First-principles data

Task: estimate the DFT-HSE06 result for Sc5SiTe4 [I4/m] (+3% biaxial strain in the (001) plane).
Answer: cell volume per atom 25.6 Å3/atom

Q: What does LAK give for PtCo3Ag3Cu [#115]?
A: The magnetization M is 0.75 μ_B/atom.